First-principles data

GGA-PBEsol predicts that triclinic Al₃Ag₇ [No. 2] (remark: without LO-TO splitting) has a highest zone-center phonon frequency of 244 cm-1.

HSE predicts that the (010) surface of Ca5As4P4 [C2/m] (6.0 Å film) has a mean distance to the nearest neighbour of 2.493 Å, a distance between the film's outermost nuclei of 3.925 Å and a shortest distance between two atoms of 2.213 Å.

GGA-PBEsol gives hexagonal InZrSc [No. 194] a density of states within about 0.4 eV of the Fermi level of 1.203 states/eV per atom.

HSE predicts that Cd on the Ga site in tetragonal Ga₂Pd₅YLa [No. 123] (1 in 8) has a substitution energy of 1.39 eV.

rVV10 gives monoclinic Ni₂VTe₃ [No. 11] a density of states within about 0.4 eV of the Fermi level of 0.706 states/eV per atom, a shear modulus (Hill average) of 19.20 GPa, a Young's modulus (Hill average) of 49.47 GPa and a Poisson's ratio (Hill average) of 0.288.

OFR2 gives Pb on the Sn site (site 3 of 4) in monoclinic Sn₆AuNi [No. 12] (1 in 24) (remark: doubtful: it includes the strain energy of another functional's geometry) a substitution energy of 0.19 eV.

r2SCAN+D3(BJ)-ATM predicts that Br substituting for Cl (next to 1 V) in K2VCl3F [Immm] (1 in 15) (remark: not the ground state) has a net spin moment of the cell of 15 μB and a largest spin moment on one atom of 2.387 μB.

GGA-PBEsol predicts that tetragonal ZnZr₄Mg [No. 123] has a lattice constant a of 3.023 Å and a lattice constant c of 13.66 Å.

GGA-PBEsol gives Zn substituting for Al in LaNiAl [P21/c] (1 in 8) a density of states within about 0.4 eV of the Fermi level of 0.656 states/eV per atom.

HISS+SOC gives the (110) surface of Rb2Pt3S4 [Fmmm] (11.0 Å film) (remark: doubtful: it includes the strain energy of another functional's geometry) a surface energy of 1.07 J/m2.

r²SCAN predicts that Ba4Zn2Bi3Sb [Cm] has an energy of mixing from Ba2ZnBi2 and Ba2ZnSb2 in the Cmc21 structure of 0.347 meV/atom.

GGA-PBEsol predicts that the (100) surface plane of monoclinic Al₃Ga₂Zn₂ [No. 12] (11.4 Å film) has a work function of 4.25 eV.

r²SCAN gives Sr on the Rb site (site 1 of 2) in rhombohedral rubidium chloride [No. 160] (1 in 14) (remark: doubtful) a substitution energy of 0.93 eV.

LDA predicts that the (112̄0) surface plane of hexagonal vanadium monosulfide [No. 187] (6.2 Å film) has a work function of 4.30 eV.

HSE gives Hf substituting for Zr in Zr2AuB2 [Cmmm] (1 in 12) a substitution energy of 0.10 eV.

r2SCAN+SOC predicts that tetragonal ZnPd₈Mg₂ [No. 123] (remark: doubtful: it includes the strain energy of another functional's geometry) has a formation energy of -0.38 eV/atom.

r²SCAN predicts that Sb on the Ge site in rhombohedral Sc₂MgGeO₆ [No. 146] (25% Sb) has a net spin moment of the cell of 1 μB and a largest spin moment on one atom of 0.198 μB.

GGA-PBEsol gives Hf on the Ta site in tetragonal Ru₆NbTa [No. 139] (1 in 4) (remark: doubtful: it relaxed to a cell whose proportions differ from the given one's by over 8%) a density of states within about 0.4 eV of the Fermi level of 1.138 states/eV per atom.

r2SCAN+rVV10 predicts that Ga on the Mg site (site 2 of 2) in rhombohedral WZnMg₂O₆ [No. 146] (1 in 8) has a substitution energy of 3.39 eV.

GGA-PBEsol gives an ultrathin sheet of monoclinic PdTeO₃ [No. 11] (2 layers) an ionization energy of 4.32 eV.

r²SCAN gives the (112̄0) surface plane of hexagonal SnTi₄PN₂ [No. 187] (7.8 Å film) a density of states within about 0.2 eV of the Fermi level of 0.524 states/eV per atom.

GGA-PBEsol predicts that tetragonal Zn₃Se₂Te [No. 119] has a formation energy of -0.56 eV/atom.

CAM-B3LYP+SOC predicts that neutral P on the Sb site (site 1 of 3) in monoclinic Ga₈PAs₄Sb₃ [No. 8] (32-atom cell) has a calculated widest gap near the Fermi level of 2.869 eV and a calculated gap between filled and empty levels of 2.869 eV.

HSE gives SnPb5SeTe3S2 [Pm] a mean distance from Te to its 6 nearest neighbours of 3.200 Å and a mean distance from S to its 6 nearest neighbours of 3.179 Å.

GGA-PBEsol gives the (0001) surface plane of rhombohedral V₃C₂ [No. 167] (6.8 Å film) a surface energy of 3.81 J/m2.

HSE predicts that P substituting for O in scheelite-type YVO4 [I41/a] (1 in 16) has a calculated widest gap near the Fermi level of 1.570 eV, a calculated gap between filled and empty levels of 1.570 eV, a net spin moment of the cell of 1 μB and a largest spin moment on one atom of 0.375 μB. In the lab, undoped YVO4 (I41/amd) shows an optical gap of 4.0 eV (approximate absorption edge).

r2SCAN+D3(BJ) gives the (112̄0) surface plane of trigonal ZnHgCdTe₃ [No. 156] (9.0 Å film) a calculated smallest direct gap of 1.528 eV.

r2SCAN+rVV10 predicts that an ultrathin sheet of trigonal hafnium tungstate [No. 164] (3 layers) has an ionization energy of 9.38 eV.

r²SCAN gives monoclinic Zn₂SeTe [No. 8] a lattice constant a of 13.80 Å, a lattice constant b of 4.174 Å, a lattice constant c of 7.207 Å and a β of the conventional cell of 100.2 °.

r²SCAN gives VIrO5 [C2/c] a density of states within about 0.4 eV of the Fermi level of 0.412 states/eV per atom.

LDA predicts that the (010) surface of Pb2CdSeTe2 [Imm2] (6.2 Å film) has an electron affinity of 4.26 eV.

LDA gives tetragonal NiZr₄P [No. 124] a density of states within about 0.4 eV of the Fermi level of 0.962 states/eV per atom.